Computed values

[rev-vdW-DF2] interstitial carbon beneath the stepped Ir(211) surface, 1.4 carbon atoms per nm², in the most stable of the sites lying 2.15 to 4.3 Å under the surface: signed vertical distance of C above the clean slab's top atoms = -3.74 Å, closest carbon–iridium contact distance = 2.04 Å, Bader charge of the carbon atom = -0.57 e
[DFT (LDA)] perovskite SrTiO₃ with 1 Ti replaced by Y and 1 O by F in a supercell of 8 formula units, zero-stress geometry in P1, lowest-energy atomic arrangement found, axes chosen so that apc ≤ bpc ≤ cpc (remark: not checked against measurements): a = 3.899 Å, lattice parameter b = 3.902 Å, lattice constant c = 3.916 Å, volume per f.u. = 59.60 Å³, average M–X–M angle between connected octahedra = 163.2 °, max(abs(α − 90°), abs(β − 90°), abs(γ − 90°)) = 0.3 °
[transition-state theory on optB88-vdW//r²SCAN+rVV10] amorphous Ta2O5 with 4.7 OH per nm², reaction C4H12NOSi* + H* → C4H13NOSi at a full inhibitor layer of bis(dimethylamino)dimethylsilane (bound by SiMe2(NMe2)2 + H* → SiC4H12N* + C2H7N; 3.1 per nm²), 1.27 nm² cell (remark: r2SCAN+rVV10 missed its lab check on layers' densities and losses; one patch of a glass that a learned potential made; the loss may only thin the layer; the slab has a lower form): log10 of net reaction events per site per second at 150 °C, disregarding competing reactions = -5.0, log10 of net reaction events per site per second at 250 °C, disregarding competing reactions = -0.1, log10 of net reaction events per site per second at 350 °C, disregarding competing reactions = 3.2, log10 of net reaction events per site per second at 450 °C, disregarding competing reactions = 5.5
[rev-vdW-DF2] the reaction Al(N(CH3)2)Cl* → Al(N(CH3)2)* + Cl* on Al-terminated Al3Ta(110): TS Al···Cl distance (bond cleavage) = 3.46 Å, modulus of the imaginary harmonic frequency of the transition structure on a rigid slab = 59 cm-1, Q_ads^TS (Bader, net) = -1.04 e, ZPVE correction to the forward barrier height = -0.02 eV